## zb-AlN:Be,Sn with Be on 8.33% and Sn on 8.33% of cation sites, σ = 0, single SQS configuration, Al₄₀Be₄Sn₄N₄₈
PBEsol results
remark: not checked against measurements
energy relative to the wurtzite phase: 19.4 meV per formula unit